Simulation summary

DFT (PBEsol) gives wurtzite Al₀.₆₇Sc₀.₃₃N with 16.7% Y on the cation sublattice (film orientation (0001), -1% biaxial strain, Al₂₄Sc₁₆Y₈N₄₈ simulation cell, one quasi-random structure) (remark: not checked against measurements) a lattice constant a of 3.379 Å and a lattice constant c of 5.039 Å.
DFT-LDA gives cubic rocksalt (B1) AlN with magnesium and titanium substituting 25% and 25% of the cations, respectively (zero stress, one Al₂₄Mg₁₂Ti₁₂N₄₈ special quasirandom structure (SQS)) (remark: not checked against measurements) a lattice constant a of 4.123 Å.
r2SCAN meta-GGA gives polar o-Hf₀.₅Zr₀.₅O₂ with 6.25% of the cations replaced by Sn (film orientation (001), 0% biaxial strain, Hf₁₅Zr₁₅Sn₂O₆₄ simulation cell, one quasi-random structure) (remark: not checked against measurements) a lattice constant a of 5.275 Å, a lattice constant b of 5.047 Å and a lattice constant c of 5.081 Å.
r2SCAN+rVV10 gives polar o-ZrO₂ with 6.25% of the cations replaced by Ti (film orientation (111), +2% biaxial strain, Zr₃₀Ti₂O₆₄ simulation cell, one quasi-random structure) (remark: not checked against measurements) a lattice constant a of 5.328 Å, a lattice constant b of 5.076 Å and a lattice constant c of 5.095 Å.
r2SCAN meta-GGA gives Ga-substituted Al₀.₆₇Sc₀.₃₃N in the layered hexagonal phase, kept flat, with Ga at 16.7% cation-site occupancy (pinned to the wurtzite polymorph's (0001) surface mesh, biaxial in-plane strain of +3%, cation disorder from a single Al₂₄Sc₁₆Ga₈N₄₈ SQS) (remark: not checked against measurements) a lattice constant a of 3.371 Å and a lattice constant c of 4.442 Å.
DFT-LDA gives rutile TiO2 with 2 Gd for Ti and 1 O vacancy in 12 formula units (lowest arrangement found, stress-free, space group P1, the ideal rutile cell's axes a ≤ b) (remark: not checked against measurements; the rutile cell is partly reconstructed; the rutile cell can't hold a distortion that may lower it) a lattice constant a of 4.597 Å, a lattice constant b of 4.617 Å, a lattice constant c of 3.069 Å, a volume per formula unit of 32.48 Å³ and a largest deviation of a cell angle from 90° of 4.2 degrees.
DFT (PBEsol) predicts that Co in P6₃/mmc (at a constant hydrostatic pressure of 8 GPa) has a lattice constant a of 2.433 Å and a lattice constant c of 3.929 Å.
DFT (PBEsol) predicts that Ca₃Zr₂O₇ (Ruddlesden-Popper) ((001) film at +2% biaxial strain, space group Cmc21, the ideal Ruddlesden-Popper cell's axes a ≤ b) (remark: not checked against measurements) has a lattice constant a of 4.103 Å, a lattice constant b of 4.103 Å, a lattice constant c of 19.405 Å, a volume per formula unit of 163.34 Å³ and a mean bond angle at the anions that join octahedra of 147.2 degrees.
r2SCAN meta-GGA predicts that polar o-Hf₀.₅Zr₀.₅O₂ co-doped on the cation sublattice with Ca (6.25%) and W (6.25%) (zero stress, one Hf₁₄Zr₁₄Ca₂W₂O₆₄ special quasirandom structure (SQS)) (remark: not checked against measurements) has a lattice constant a of 5.271 Å, a lattice constant b of 5.060 Å and a lattice constant c of 5.089 Å.
DFT (PBEsol) predicts that wurtzite-structure GaN containing 16.7 at.% magnesium and 16.7 at.% zirconium relative to total cations (film orientation (0001), -2% biaxial strain, Ga₃₂Mg₈Zr₈N₄₈ simulation cell, one quasi-random structure) (remark: not checked against measurements) has a lattice constant a of 3.224 Å and a lattice constant c of 5.310 Å.
DFT (PBEsol) gives polar orthorhombic (Pca21) Hf0.5Zr0.5O2 with In on 12.5% of the cation sites and Ta on 12.5% of the cation sites (stress-free, one quasi-random Hf12Zr12In4Ta4O64 cell) (remark: not checked against measurements) a lattice constant a of 5.247 Å, a lattice constant b of 5.023 Å and a lattice constant c of 5.059 Å.
DFT-LDA predicts that cubic rocksalt (B1) AlN with calcium and hafnium substituting 12.5% and 12.5% of the cations, respectively (zero stress, one Al₃₆Ca₆Hf₆N₄₈ special quasirandom structure (SQS)) (remark: not checked against measurements) has a lattice constant a of 4.204 Å.
DFT (PBEsol) gives anatase TiO₂ co-doped with 2 Y substituting for Ti and 2 interstitial H per 8 formula units (most stable of the configurations tested, unstressed, P1 space group, axes in the ideal anatase setting with a ≤ b) (remark: not checked against measurements; the anatase cell is partly reconstructed) a lattice constant a of 3.587 Å, a lattice constant b of 3.803 Å, a lattice constant c of 10.891 Å, a volume per formula unit of 36.62 Å³ and a largest deviation of a cell angle from 90° of 9.4 degrees.
DFT-LDA predicts that rock salt GaN with Mg on 25% of the cation sites and Nb on 12.5% of the cation sites (stress-free, one quasi-random Ga30Mg12Nb6N48 cell) (remark: not checked against measurements) has a lattice constant a of 4.247 Å.
DFT (PBEsol) gives perovskite-phase BaTiO₃ ((110) film clamped to the lattice of SrRuO3, space group Amm2, pseudocubic axes a ≤ b) (remark: not checked against measurements) a lattice constant a of 3.976 Å, a lattice constant b of 3.976 Å, a lattice constant c of 3.900 Å, a volume per formula unit of 61.61 Å³, a mean bond angle at the anions that join octahedra of 173.3 degrees and a largest deviation of a cell angle from 90° of 2.2 degrees.
DFT-LDA predicts that wurtzite AlN with Sc on 25% of the cation sites, with the dopants filling whole columns along c (stress-free, Al36Sc12N48 cell) has a lattice constant a of 3.201 Å and a lattice constant c of 4.947 Å.
DFT (PBEsol) gives Hf₀.₅Zr₀.₅O₂ (polar orthorhombic Pca2₁) doped with Y on 6.25% of the cation sublattice and charge-balanced by vacancies on 1.56% of O sites (film orientation (001), +1% biaxial strain, Hf₁₅Zr₁₅Y₂O₆₃ simulation cell, one quasi-random structure) (remark: not checked against measurements) a lattice constant a of 5.306 Å, a lattice constant b of 5.100 Å and a lattice constant c of 5.052 Å.
r2SCAN+rVV10 gives Ca₂TiO₄ (Ruddlesden-Popper) (stress-free, space group Pbca, the ideal Ruddlesden-Popper cell's axes a ≤ b) a lattice constant a of 3.802 Å, a lattice constant b of 3.802 Å, a lattice constant c of 11.886 Å and a volume per formula unit of 85.90 Å³.
r2SCAN meta-GGA gives layered hexagonal Al₀.₇₅Sc₀.₂₅N (layers constrained to be planar) co-doped with 2.08% Zn on the cation sublattice and 2.08% O on the anion sublattice (zero stress, one Al₃₅Sc₁₂ZnN₄₇O special quasirandom structure (SQS)) (remark: not checked against measurements) a lattice constant a of 3.400 Å and a lattice constant c of 4.263 Å.
DFT-LDA gives vacancy-compensated Hf-doped rocksalt Al₀.₆₇Sc₀.₃₃N (Hf on 12.5% and vacancies on 4.17% of all cation sites) (zero stress, one Al₂₄Sc₁₆Hf₆N₄₈ special quasirandom structure (SQS)) (remark: not checked against measurements) a lattice constant a of 4.254 Å.
r2SCAN+rVV10 gives Ga-doped rocksalt Al₀.₆₇Sc₀.₃₃N with 16.7% of the cation sites substituted (zero stress, one Al₂₄Sc₁₆Ga₈N₄₈ special quasirandom structure (SQS)) a lattice constant a of 4.239 Å.
DFT (PBEsol) predicts that Y-doped rocksalt Al₀.₆₇Sc₀.₃₃N with 4.17% of the cation sites substituted (zero stress, one Al₃₀Sc₁₆Y₂N₄₈ special quasirandom structure (SQS)) (remark: not checked against measurements) has a lattice constant a of 4.254 Å.
DFT-LDA predicts that an anatase-based superlattice with TiO₂ and HfO₂ layers parallel to the (100) plane (1 and 1 cation planes in turn, stress-free, space group P21/m, the ideal anatase cell's axes) (remark: not checked against measurements) has a lattice constant a of 3.869 Å, a lattice constant b of 3.823 Å, a lattice constant c of 9.981 Å, a volume per formula unit of 36.87 Å³ and a largest deviation of a cell angle from 90° of 2.5 degrees.
DFT-LDA predicts that ZrO₂ (polar orthorhombic Pca2₁) doped with La on 6.25% of the cation sublattice and charge-balanced by vacancies on 1.56% of O sites (film orientation (111), -1% biaxial strain, Zr₃₀La₂O₆₃ simulation cell, one quasi-random structure) (remark: not checked against measurements) has a lattice constant a of 5.213 Å, a lattice constant b of 5.024 Å and a lattice constant c of 5.069 Å.